Computed values

* clean Ru(0001), reaction Ru(tmm)(CO)3 → C7H5O3Ru* + H* (by C-H scission; Ru(tmm)(CO)3 = tricarbonyl(trimethylenemethane)ruthenium) at a full inhibitor layer of 3-hexyne (bound by hexyne → C6H9* + ½ H2; 3.2 per nm²), 1.57 nm² supercell, gas pressure 10 Pa: transition-state theory on optB88-vdW//r²SCAN+rVV10 (remark: not checked against measurements; the inhibitors move aside, over an unknown barrier; with estimated vibrations) Arrhenius activation energy of the reaction from the adsorbed state (250 °C) 1.98 eV, log10 of the rate constant of the reaction from the adsorbed state in s⁻¹ (250 °C) -6.7, log10 of the reverse rate constant in s⁻¹ (250 °C) 4.2, log10 of the reaction probability per collision (250 °C) -20.3
* hydroxylated monoclinic ZrO₂ (1̄11) surface with a bridging OH density of 4.5 nm⁻², reaction O-H* + HfCl4 → O-HfCl3* + HCl at a full inhibitor layer of bis(dimethylamino)dimethylsilane (bound by SiMe2(NMe2)2 + H* → SiC4H12N* + C2H7N; 2.3 per nm²), less one molecule per cell,, 1.33 nm² supercell, gas pressure 10 Pa: transition-state theory on HSE06-D3(BJ)//r²SCAN+rVV10 (remark: not checked against measurements; with estimated vibrations) Arrhenius activation energy of the reaction from the adsorbed state (250 °C) 1.08 eV, log10 of the rate constant of the reaction from the adsorbed state in s⁻¹ (250 °C) 2.7, log10 of the reverse rate constant in s⁻¹ (250 °C) 8.0, Arrhenius activation energy of desorption of the gaseous product (250 °C) 0.33 eV, log10 of the rate constant of desorption of the gaseous product in s⁻¹ (250 °C) 12.1, log10 of the reaction probability per collision (250 °C) 0.0